Calculated properties

r2SCAN+SOC run on NbHf2S3Te3 (P3m1), Bi_Nb defect, substituted fraction x = 1/4 (remark: doubtful: it includes the strain energy of another functional's geometry) finished: ΔE_sub = 2.36 eV